DFT results

SrAlGeH in P3m1, No. 156, ε_biax = -1% in the (101̄0) plane by PBEsol → mean electron mass 0.22 m_e